DFT results

[r2SCAN] Y₂Zr₄O₁₁ (Cm, #8): formation energy per atom = -3.81 eV atom⁻¹
[r2SCAN] rosiaite-type MnSb₂O₆: shear modulus = 59 GPa, Young's modulus E = 155 GPa
[r2SCAN] cubic Laves phase LuCo₂: magnetization M = 0.73 μB per atom
[r2SCAN+DMFT at 600 K with a fixed double counting, paramagnetic] Fe₆PdCuAl₈ (P4/mmm, #123): paramagnetic DMFT band gap = 0.0 eV, largest single-axis instantaneous local moment from dynamical mean-field theory = 2.09 μ_B, largest long-lived local moment of the paramagnet along a single axis from dynamical mean-field theory = 1.49 μ_B
[r2SCAN] SrSc₂SiO₆ (P4/nmm, #129): volume per atom = 10.8 A^3/atom
[r2SCAN] TiV₂Pd₉ (P-3m1, #164): formation energy per atom = -0.40 eV atom⁻¹
[r2SCAN+U+rVV10] Pb4Fe3ScO4(BO3)4 (P21/c): magnetization M = 0.18 μB per atom
[r2SCAN] TlPd₂TiO₅ (Cmmm, #65): formation energy per atom = -1.49 eV atom⁻¹
[r2SCAN] BeH(BH4) (I-4): formation energy per atom = -0.10 eV atom⁻¹
[r2SCAN+U] LiCuMgCrO₄ (Cm, #8): incompressibility = 160 GPa
[r2SCAN+U] MnFe3O2(PO4)2 (C2): stabilization energy of the best altermagnetic state over the best non-altermagnetic state = -2.5 meV per magnetic atom
[r2SCAN] CoInSn₂ (Aea2, #41) (remark: the magnetic order is undecided): magnetization M = 0.00 μB per atom
[r2SCAN] BaSnMoO₆ (Pc, #7): theoretical minimum direct band gap = 2.30 eV
[r2SCAN+U] LiNiCo₂O₄ (Imma, #74): incompressibility = 168 GPa
[r2SCAN] Cu₂TaO₄ (P4₁22, #91): formation energy per atom = -1.74 eV atom⁻¹
[r2SCAN] TiO2 (C2), (111) surface: surface energy γ = 0.86 J m⁻² [experiment: TiO2 (rutile, P42/mnm): mean surface energy 2.2 J/m² (surface enthalpy)]